Computed values

At the PBEsol level, a neutral vacancy on the O sublattice (site 1 of 3) in Nb2Sr3O7 [I4/mmm, #139] (24-atom cell) shows a DOS within ~0.4 eV of E_F of 0.424 states/eV per atom. According to OFR2, AgTi2 [I4/mmm, #139] has a DOS within ~0.4 eV of E_F of 0.781 states/eV per atom. According to LDA, Ga3InBa2 [Fmmm, #69] has a DOS within ~0.4 eV of E_F of 0.650 states/eV per atom. At the r2SCAN level, Y at the Yb position (site 1 of 3) in Au3Yb7 [P6_3mc, #186] (1 in 28) (remark: doubtful: two programs disagree under PBEsol) shows a DOS within ~0.4 eV of E_F of 6.131 states/eV per atom. At the HSE06 level, a neutral vacancy on the Pd sublattice (site 1 of 2) in Pd6PtCr [P4/mmm, #123] (32-atom cell) shows a DOS within ~0.4 eV of E_F of 0.675 states/eV per atom, an electron spin polarization in an energy window around E_F of 51.92 % and a maximum site-projected spin moment of 3.729 Bohr magnetons. At the HSE06 level, Ca substituting for V in B2 VRu [Pm-3m] (12.5% Ca) shows a DOS within ~0.4 eV of E_F of 0.447 states/eV per atom, an electron spin polarization in an energy window around E_F of 66.49 %, a total spin magnetic moment of the cell of 5.734 Bohr magnetons and a maximum site-projected spin moment of 1.705 Bohr magnetons. According to r2SCAN, Ga4Mg2Ca3 [C2/m, #12] has a DOS within ~0.4 eV of E_F of 0.445 states/eV per atom. At the PBEsol level, NiPdFe [I4mm, #107] shows a DOS within ~0.4 eV of E_F of 0.891 states/eV per atom, an electron spin polarization in an energy window around E_F of -47.92 % and a maximum site-projected spin moment of 2.821 Bohr magnetons. At the HSE06 level, neutral H at an interstitial site in Au11PtSr [P-1, #2] (26-atom cell) shows a DOS within ~0.4 eV of E_F of 0.212 states/eV per atom. At the WC level, a neutral vacancy on the Sc sublattice in NbSc6O12 [R-3, #148] (38-atom cell) shows a DOS within ~0.4 eV of E_F of 0.315 states/eV per atom. According to PBEsol, a neutral Zr-on-Ba antisite defect in ZrLaBa2O6 [C2/m, #12] (30-atom cell) has a DOS within ~0.4 eV of E_F of 0.634 states/eV per atom. According to r2SCAN, ZnLaSi [Cmcm, #63] has a DOS within ~0.4 eV of E_F of 0.561 states/eV per atom, an arithmetic mean of the Voigt and Reuss shear moduli of 62.24 GPa, an aggregate Young's modulus Y (VRH) of 148.8 GPa, a Poisson's ratio from the Hill-averaged bulk and shear moduli of 0.195, a speed of sound (longitudinal, polycrystalline) of 5.364 km s⁻¹ and a polycrystalline shear wave velocity of 3.302 km s⁻¹. According to r2SCAN, Bi at the As position (next to 6 Nb) in NbTaCAs [P-6m2, #187] (1 in 8) has a DOS within ~0.4 eV of E_F of 0.337 states/eV per atom. At the PBEsol level, Hf2Eu2O7 [Fd-3m, #227] shows a DOS within ~0.4 eV of E_F of 0.798 states/eV per atom, an electron spin polarization in an energy window around E_F of 99.64 % and a maximum site-projected spin moment of 6.077 Bohr magnetons. At the r2SCAN level, TiRh2Au6 [Immm] shows a DOS within ~0.4 eV of E_F of 0.494 states/eV per atom. At the LDA level, La2Sc2In2O [I4/mmm] shows a DOS within ~0.4 eV of E_F of 0.684 states/eV per atom. According to WC, Cd at the Si position in CaF2-type CoSi2 (25% Cd) has a DOS within ~0.4 eV of E_F of 0.591 states/eV per atom. At the HSE06 level, Pb substituting for Mo in MoPt2 [Cmcm] (1 in 12) shows a DOS within ~0.4 eV of E_F of 0.430 states/eV per atom. According to MS-PBEl, Ir2Nb3Ti3 [R32, #155] has a DOS within ~0.4 eV of E_F of 0.832 states/eV per atom. According to AM05, Ga at the Mg position in Al3Ag4MgCa2 [P-4m2, #115] (1 in 4) has a DOS within ~0.4 eV of E_F of 0.506 states/eV per atom. According to PBEsol, F at the O position (site 4 of 8) in TiNb2HfO8 [Pm, #6] (1 in 16) has a DOS within ~0.4 eV of E_F of 0.297 states/eV per atom. At the optB86b-vdW level, Sc at the La position in Al2LaBaO6 [Fm-3m, #225] (1 in 4) shows a DOS within ~0.4 eV of E_F of 0.628 states/eV per atom. According to r2SCAN, Au at the Pt position in Cu3Au-type SnPt3 (16.7% Au) has a DOS within ~0.4 eV of E_F of 0.423 states/eV per atom. At the r2SCAN level, Ni3YSi2 [P6/mmm, #191] shows a DOS within ~0.4 eV of E_F of 0.606 states/eV per atom. At the r2SCAN level, W substituting for Al in TaCo2Al [Fm-3m] (1 in 8) shows a DOS within ~0.4 eV of E_F of 0.233 states/eV per atom, an electron spin polarization in an energy window around E_F of 94.58 %, a total spin magnetic moment of the cell of 19 Bohr magnetons and a maximum site-projected spin moment of 1.391 Bohr magnetons. At the r2SCAN level, MgLa4Sr [P4/mmm, #123] shows a DOS within ~0.4 eV of E_F of 1.303 states/eV per atom. According to LDA, NbTe5 [Cmcm] has a DOS within ~0.4 eV of E_F of 0.495 states/eV per atom. At the r²SCAN+SOC level, Ta2Ba3O7 [I4/mmm, #139] shows a DOS within ~0.4 eV of E_F of 0.253 states/eV per atom. At the PBEsol level, Mn4WV3 [Pmmm, #47] shows a DOS within ~0.4 eV of E_F of 0.764 states/eV per atom. According to HSEsol, In substituting for Mo in ZrMoS2Te2 [P3m1] (1 in 4) has a DOS within ~0.4 eV of E_F of 0.353 states/eV per atom. According to PBEsol, a neutral Sb-on-Au antisite defect (next to 1 Ga, 4 Sb and 1 Sn) in SnGaAu4Sb2 [I4/mmm, #139] (32-atom cell) has a DOS within ~0.4 eV of E_F of 0.425 states/eV per atom. At the AM05 level, Sr3Ti2O6 [I4/mmm] shows a DOS within ~0.4 eV of E_F of 0.370 states/eV per atom.